First-principles data

Q: What does r2SCAN meta-GGA give for the (105) surface of Ru2Al2Si in I4/mmm?
A: The vacuum work function is 4.64 eV.